Calculated properties

According to r2SCAN+rVV10 shifted to the HSE06 gap, ThCaBr6 (Pmma) has a refractive index n (λ → ∞) of 2.07, a high-frequency dielectric constant of 4.31, a refractive index at 589 nm of 2.14, a Δn(λ → ∞) of 0.075, a Δn(589 nm) of 0.083 and a constringence of 21.
At the r2SCAN shifted to the HSE06 gap level, GdO2 (C2/m) shows a refractive index n (λ → ∞) of 1.98, a high-frequency dielectric constant of 3.90, a refractive index at 589 nm of 2.01, a Δn(λ → ∞) of 0.118, a Δn(589 nm) of 0.127 and a constringence of 45.
At the r2SCAN+rVV10 shifted to the HSE06 gap level, CdTl2Rb2Br6 (C2/m) shows a refractive index n (λ → ∞) of 1.89, a high-frequency dielectric constant of 3.59, a refractive index at 589 nm of 1.96, a Δn(λ → ∞) of 0.022, a Δn(589 nm) of 0.030 and a constringence of 19.
According to r2SCAN+U shifted to the HSE06 gap, Co2(SO4)3 (R-3c) has a refractive index n (λ → ∞) of 1.98, a high-frequency dielectric constant of 3.92, a refractive index at 589 nm of 2.40, a Δn(λ → ∞) of 0.077, a Δn(589 nm) of 0.204 and a direct absorption edge (α = 1 μm⁻¹) of 2.19 eV.
According to r2SCAN shifted to the HSE06 gap with spin–orbit coupling, V2Bi4O11 (P1) has a refractive index n (λ → ∞) of 2.13, a high-frequency dielectric constant of 4.55, a refractive index at 589 nm of 2.22, a Δn(λ → ∞) of 0.094, a Δn(589 nm) of 0.107 and a constringence of 18. Measurements on Bi2VO5.5 (alloy) find a refractive index of 2.4 (film, at 532 nm).
At the r2SCAN+U shifted to the HSE06 gap level, Ba3CeCr2O9 (C2) shows a refractive index n (λ → ∞) of 2.34, a high-frequency dielectric constant of 5.46, a refractive index at 589 nm of 2.53, a Δn(λ → ∞) of 0.160, a Δn(589 nm) of 0.328 and a direct absorption edge (α = 1 μm⁻¹) of 2.68 eV.
According to r2SCAN shifted to the HSE06 gap, TiBaTl2F8 (P2/m) has a refractive index n (λ → ∞) of 1.70, a high-frequency dielectric constant of 2.89, a refractive index at 589 nm of 1.73, a Δn(λ → ∞) of 0.064, a Δn(589 nm) of 0.072 and a constringence of 29.
At the r2SCAN shifted to the HSE06 gap level, Ti2LaKO6 (C2/c) shows a refractive index n (λ → ∞) of 1.85, a high-frequency dielectric constant of 3.43, a refractive index at 589 nm of 1.89, a Δn(λ → ∞) of 0.067, a Δn(589 nm) of 0.072 and a constringence of 34.
According to r2SCAN+rVV10 shifted to the HSE06 gap, C4H6CaN6O8P2 (P2_1/c) has a refractive index n (λ → ∞) of 1.62, a high-frequency dielectric constant of 2.61, a refractive index at 589 nm of 1.63, a Δn(λ → ∞) of 0.094, a Δn(589 nm) of 0.099 and a constringence of 50.
According to r2SCAN+rVV10 shifted to the HSE06 gap, C14H10BrNS (P-1) has a refractive index n (λ → ∞) of 1.89, a high-frequency dielectric constant of 3.56, a refractive index at 589 nm of 1.95, a Δn(λ → ∞) of 0.199, a Δn(589 nm) of 0.230 and a constringence of 19.
According to r2SCAN+rVV10 shifted to the HSE06 gap, C12H14N2OS (P-1) has a refractive index n (λ → ∞) of 1.78, a high-frequency dielectric constant of 3.17, a refractive index at 589 nm of 1.82, a Δn(λ → ∞) of 0.247, a Δn(589 nm) of 0.282 and a constringence of 23.
At the r2SCAN shifted to the HSE06 gap level, BaLiSF (P4/nmm) shows a refractive index n (λ → ∞) of 1.91, a high-frequency dielectric constant of 3.66, a refractive index at 589 nm of 1.96, a Δn(λ → ∞) of 0.026, a Δn(589 nm) of 0.028 and a constringence of 26.